| Formula | System | Functional | Remark | Thermodynamic threshold energy at 0 K [eV] |
|---|---|---|---|---|
| electron-impact ion-pair formation from gas-phase SnCl₃(OCH₂CF₃) yielding SnCl₃⁻ and rearranged OCH₂CF₃⁺ | - | B2GP-PLYP-D3(BJ)//ωB97X-D3(BJ) | not checked against measurements | 6.86 |
| the gas-phase dissociative ionization e⁻ + SnHBr → SnBr⁺ + H + 2 e⁻ | - | r2SCAN-D4//ωB97X-D3(BJ) | not checked against measurements | 9.60 |
| gas-phase ion-pair formation e⁻ + Zn(MeCp) → Zn⁺ + MeCp⁻ + e⁻ | - | ωB97M-V//ωB97X-D3(BJ) | not checked against measurements | 8.36 |
| the gas-phase dissociative ionization e⁻ + ZnHPh → ZnH + Ph⁺ + 2 e⁻ | - | B2GP-PLYP-D3(BJ)//ωB97X-D3(BJ) | not checked against measurements | 11.74 |
| gas-phase dissociative electron attachment e⁻ + MgH(iPr) → Mg(iPr) + H⁻ | - | B2GP-PLYP-D3(BJ)//ωB97X-D3(BJ) | not checked against measurements | 2.26 |
| gas-phase ion-pair formation e⁻ + 2-C4F8 → CF3CFCCF3⁺ (rearranged) + F⁻ + e⁻ | parent molecule: (E)-octafluoro-2-butene | B2GP-PLYP-D3(BJ)//ωB97X-D3(BJ) | not checked against measurements | 9.81 |
| the gas-phase dissociative ionization e⁻ + MoO2Cl(NEtMe) → MoO2Cl + NEtMe⁺ (rearranged) + 2 e⁻ | - | PBE0-D3(BJ)//ωB97X-D3(BJ) | not checked against measurements | 8.88 |
| the gas-phase ion-pair formation e⁻ + SiHBr → SiBr⁺ + H⁻ + e⁻ | - | B2GP-PLYP-D3(BJ)//ωB97X-D3(BJ) | not checked against measurements | 9.70 |